Calculated properties

Task: estimate the hybrid DFT (HSE06) result for Ru2Al3 in I4/mmm (remark: not checked against measurements).
Answer: areal ballistic conductance for transport normal to the (001) plane 0.289 ×10¹⁵ S/m², areal ballistic conductance for transport normal to the (100) plane 0.483 ×10¹⁵ S/m², areal ballistic conductance for transport normal to the (110) plane 0.504 ×10¹⁵ S/m², areal ballistic conductance for transport normal to the (101) plane 0.476 ×10¹⁵ S/m², areal ballistic conductance for transport normal to the (111) plane 0.501 ×10¹⁵ S/m² and average Sharvin conductance per unit area over all plane orientations 0.436 ×10¹⁵ S/m²

Task: estimate the hybrid DFT (HSE06) result for orthorhombic Y3Ge5 (r2SCAN structure, axes a < c < b).
Answer: areal ballistic conductance for transport normal to the (111) plane 0.233 ×10¹⁵ S/m²

Q: What does r2SCAN with spin–orbit coupling give for LuNiAl in P-62m (r2SCAN structure)?
A: The areal ballistic conductance for transport normal to the (0001) plane is 0.785 ×10¹⁵ S/m², the areal ballistic conductance for transport normal to the (10-10) plane is 0.428 ×10¹⁵ S/m², the areal ballistic conductance for transport normal to the (11-20) plane is 0.436 ×10¹⁵ S/m² and the areal ballistic conductance for transport normal to the (10-11) plane is 0.761 ×10¹⁵ S/m².

Task: estimate the hybrid DFT (HSE06) result for Ti6Ge5 in Ibam (r2SCAN structure, axes c < a < b).
Answer: areal ballistic conductance for transport normal to the (001) plane 0.388 ×10¹⁵ S/m², areal ballistic conductance for transport normal to the (100) plane 0.255 ×10¹⁵ S/m², areal ballistic conductance for transport normal to the (010) plane 0.208 ×10¹⁵ S/m², areal ballistic conductance for transport normal to the (110) plane 0.255 ×10¹⁵ S/m², areal ballistic conductance for transport normal to the (101) plane 0.361 ×10¹⁵ S/m² and areal ballistic conductance for transport normal to the (011) plane 0.380 ×10¹⁵ S/m²

Q: What does DFT-PBEsol give for PdBe12 in I4/mmm (r2SCAN structure)?
A: The areal ballistic conductance for transport normal to the (001) plane is 0.422 ×10¹⁵ S/m², the areal ballistic conductance for transport normal to the (100) plane is 0.318 ×10¹⁵ S/m², the areal ballistic conductance for transport normal to the (110) plane is 0.300 ×10¹⁵ S/m², the areal ballistic conductance for transport normal to the (101) plane is 0.408 ×10¹⁵ S/m² and the areal ballistic conductance for transport normal to the (111) plane is 0.396 ×10¹⁵ S/m².

Q: What does hybrid DFT (HSE06) give for beta-IrSn4 (r2SCAN structure)?
A: The areal ballistic conductance for transport normal to the (001) plane is 0.254 ×10¹⁵ S/m², the areal ballistic conductance for transport normal to the (100) plane is 0.331 ×10¹⁵ S/m², the areal ballistic conductance for transport normal to the (110) plane is 0.345 ×10¹⁵ S/m², the areal ballistic conductance for transport normal to the (101) plane is 0.333 ×10¹⁵ S/m² and the areal ballistic conductance for transport normal to the (111) plane is 0.345 ×10¹⁵ S/m².

Q: What does hybrid DFT (HSE06) give for HfCuGe2 in P4/nmm (r2SCAN structure)?
A: The areal ballistic conductance for transport normal to the (001) plane is 0.404 ×10¹⁵ S/m², the areal ballistic conductance for transport normal to the (100) plane is 0.621 ×10¹⁵ S/m², the areal ballistic conductance for transport normal to the (110) plane is 0.566 ×10¹⁵ S/m², the areal ballistic conductance for transport normal to the (101) plane is 0.602 ×10¹⁵ S/m² and the areal ballistic conductance for transport normal to the (111) plane is 0.564 ×10¹⁵ S/m².

Q: What does DFT (r2SCAN) give for C14 Laves phase CsNa2 in P63/mmc (r2SCAN structure)?
A: The areal ballistic conductance for transport normal to the (0001) plane is 0.170 ×10¹⁵ S/m², the areal ballistic conductance for transport normal to the (10-10) plane is 0.202 ×10¹⁵ S/m², the areal ballistic conductance for transport normal to the (11-20) plane is 0.202 ×10¹⁵ S/m² and the areal ballistic conductance for transport normal to the (10-11) plane is 0.216 ×10¹⁵ S/m².

Q: What does DFT (r2SCAN) give for Ta2Be17 in R-3m (r2SCAN structure)?
A: The areal ballistic conductance for transport normal to the (0001) plane is 0.508 ×10¹⁵ S/m², the areal ballistic conductance for transport normal to the (10-10) plane is 0.472 ×10¹⁵ S/m², the areal ballistic conductance for transport normal to the (11-20) plane is 0.468 ×10¹⁵ S/m² and the areal ballistic conductance for transport normal to the (10-11) plane is 0.485 ×10¹⁵ S/m².

Q: What does DFT (r2SCAN) give for PdAl in P2_13 (remark: not checked against measurements)?
A: The areal ballistic conductance for transport normal to the (001) plane is 0.410 ×10¹⁵ S/m², the areal ballistic conductance for transport normal to the (110) plane is 0.399 ×10¹⁵ S/m², the areal ballistic conductance for transport normal to the (111) plane is 0.413 ×10¹⁵ S/m² and the average Sharvin conductance per unit area over all plane orientations is 0.408 ×10¹⁵ S/m².

Q: What does hybrid DFT (HSE06) give for La3Pd4 in R-3 (r2SCAN structure)?
A: The areal ballistic conductance for transport normal to the (0001) plane is 0.377 ×10¹⁵ S/m², the areal ballistic conductance for transport normal to the (10-10) plane is 0.247 ×10¹⁵ S/m², the areal ballistic conductance for transport normal to the (11-20) plane is 0.248 ×10¹⁵ S/m² and the areal ballistic conductance for transport normal to the (10-11) plane is 0.354 ×10¹⁵ S/m².

Q: What does LAK give for Zr5AlSb3 in P6_3/mcm (r2SCAN structure)?
A: The areal ballistic conductance for transport normal to the (0001) plane is 0.239 ×10¹⁵ S/m², the areal ballistic conductance for transport normal to the (10-10) plane is 0.229 ×10¹⁵ S/m², the areal ballistic conductance for transport normal to the (11-20) plane is 0.227 ×10¹⁵ S/m² and the areal ballistic conductance for transport normal to the (10-11) plane is 0.242 ×10¹⁵ S/m².

Q: What does DFT (r2SCAN) give for FeB-type YPt (r2SCAN structure, axes b < c < a)?
A: The areal ballistic conductance for transport normal to the (001) plane is 0.365 ×10¹⁵ S/m², the areal ballistic conductance for transport normal to the (100) plane is 0.490 ×10¹⁵ S/m², the areal ballistic conductance for transport normal to the (010) plane is 0.529 ×10¹⁵ S/m², the areal ballistic conductance for transport normal to the (110) plane is 0.514 ×10¹⁵ S/m², the areal ballistic conductance for transport normal to the (101) plane is 0.415 ×10¹⁵ S/m² and the areal ballistic conductance for transport normal to the (011) plane is 0.456 ×10¹⁵ S/m².

Q: What does hybrid DFT (HSE06) give for Ag2BiO3 in Pnna (r2SCAN structure, axes a < b < c) (remark: its Fermi surface is small, so slight doping could change this greatly)?
A: The areal ballistic conductance for transport normal to the (111) plane is 0.0343 ×10¹⁵ S/m².

Task: estimate the hybrid DFT (HSE06) result for Y5Pd2In4 in Pbam (r2SCAN structure, axes c < a < b).
Answer: areal ballistic conductance for transport normal to the (001) plane 0.402 ×10¹⁵ S/m², areal ballistic conductance for transport normal to the (100) plane 0.263 ×10¹⁵ S/m², areal ballistic conductance for transport normal to the (010) plane 0.188 ×10¹⁵ S/m², areal ballistic conductance for transport normal to the (110) plane 0.255 ×10¹⁵ S/m², areal ballistic conductance for transport normal to the (101) plane 0.405 ×10¹⁵ S/m² and areal ballistic conductance for transport normal to the (011) plane 0.400 ×10¹⁵ S/m²

Q: What does DFT-PBEsol give for Ni2Zn3Ge in Fd-3m (r2SCAN structure)?
A: The areal ballistic conductance for transport normal to the (001) plane is 0.565 ×10¹⁵ S/m², the areal ballistic conductance for transport normal to the (110) plane is 0.579 ×10¹⁵ S/m² and the areal ballistic conductance for transport normal to the (111) plane is 0.570 ×10¹⁵ S/m².